First-principles data

Ag at the Σ7 (111) twist grain boundary in fcc Cu, substituting on the most open Cu site, one solute atom per 1.16 nm²
functional: r2SCAN
remark: this method missed its lab check
impurity segregation energy with respect to the substitutional position in bulk Cu (negative = attractive): -0.18 eV